DFT results

MgS₄SiTl₂ in I-42m, constrained to the K₂MgSiS₄ lattice by DD-r2SCANH -> theoretical band gap 1.90 eV